DFT results

At the r2SCAN+rVV10 level, FeLa₂LiO₆ in R3̄ (remark: not the ground state) shows a highest spin magnetic moment among all atomic sites of 2.460 μB. At the HISS level, a sheet of MnC2O6 in R-3 (4 layers) shows a highest spin magnetic moment among all atomic sites of 2.842 μB. At the DFT (PBEsol) level, the NpRu₂Si₂ (100) surface in I4/mmm (8.2 Å thick film) (remark: doubtful: the result may have an error that comes from the set-up or the analysis) shows a highest spin magnetic moment among all atomic sites of 3.498 μB. According to HSE06 hybrid DFT, AgO₈P₂Rh in C2/m has a highest spin magnetic moment among all atomic sites of 0.582 μB. According to HSE12, the Mn₂S₄Ti (010) surface in Cm (4.8 Å thick film) has a highest spin magnetic moment among all atomic sites of 3.848 μB. According to DFT (PBEsol), F(O) (site 2 of 2) in a sheet of MoO₂Cl₂ (dichlorodioxomolybdenum(VI)) (site fraction 1/8) (remark: doubtful: the result may have an error that comes from the set-up or the analysis) has a highest spin magnetic moment among all atomic sites of 0.211 μB. According to DFT (PBEsol), Cs₂F₅Mn in P4/mmm (remark: not the ground state) has a highest spin magnetic moment among all atomic sites of 3.642 μB. At the HISS level, Cl₃FRb₂V in Immm (remark: not the ground state) shows a highest spin magnetic moment among all atomic sites of 2.459 μB. At the optB86b-vdW level, CdIn₁₅Se₁₆ in P3m1 (remark: doubtful: the moment doesn't fit the electron count, so bands are partly filled on this k-mesh) shows a highest spin magnetic moment among all atomic sites of 0.030 μB. At the DFT (PBEsol) level, CrCs₄Te₄ in I4̄2m shows a highest spin magnetic moment among all atomic sites of 2.183 μB, a harmonic mean of the directional hole effective masses of 2.592 m0, a shear modulus (VRH average) of 4.47 GPa, a VRH-averaged elastic modulus E of 12.01 GPa, a C11 of 20.84 GPa and a C12 of 7.86 GPa. According to r2SCAN50, neutral Sb(Cu) in Cu₃Gd₃Sb₄ in I4̄3d (40-atom host supercell) has a highest spin magnetic moment among all atomic sites of 7.108 μB. At the r2SCAN+rVV10 level, spinel nickel orthogermanate shows a highest spin magnetic moment among all atomic sites of 1.677 μB. Experiment gives it an ordered moment of 2.2 μB (cubic, for Ni, 4.2 K). At the DFT (PBEsol) level, the (11-20) surface of ZnReF6 in R-3 (12.9 Å film) shows a highest spin magnetic moment among all atomic sites of 1.696 μB. At the r2SCAN meta-GGA level, orthorhombic copper metagermanate (remark: not the ground state) shows a highest spin magnetic moment among all atomic sites of 0.712 μB. At the r2SCAN+rVV10 level, cotunnite-type manganous fluoride in Pnma (remark: not the ground state) shows a highest spin magnetic moment among all atomic sites of 4.480 μB. Measurements on MnF2 (rutile, P42/mnm) find an ordered moment of 5 μB (for Mn). At the r2SCAN meta-GGA level, a nanosheet of MnMoO₆Te shows a highest spin magnetic moment among all atomic sites of 4.351 μB. At the r2SCAN+D3(BJ) level, Cu₂Ge₃O₈ in C2/m (remark: not the ground state) shows a highest spin magnetic moment among all atomic sites of 0.706 μB. At the HSE06 hybrid DFT level, Cu₄GaGd in F4̄3m shows a highest spin magnetic moment among all atomic sites of 6.895 μB. According to r2SCAN+rVV10, I₁₂NiSc₇ in R3̄ has a highest spin magnetic moment among all atomic sites of 0.571 μB. At the BEEF-vdW level, the sigma-dinickel diphosphate (010) surface (14.7 Å thick film) (remark: not the ground state) shows a highest spin magnetic moment among all atomic sites of 1.655 μB. At the TASK level, FeNa₂Se₂ in Ibam (remark: not the ground state) shows a highest spin magnetic moment among all atomic sites of 3.508 μB. At the DFT-LDA level, cupric molybdate-III in P1̄ (remark: not the ground state; doubtful: the run may have ended in a false, metastable or unconverged electronic or spin state) shows a highest spin magnetic moment among all atomic sites of 0.000 μB. According to SCAN+rVV10, the (11-20) surface of SrNiTeO6 in P312 (5.0 Å film) has a highest spin magnetic moment among all atomic sites of 0.937 μB. At the optPBE-vdW level, HCoOCl in P63mc shows a highest spin magnetic moment among all atomic sites of 2.564 μB.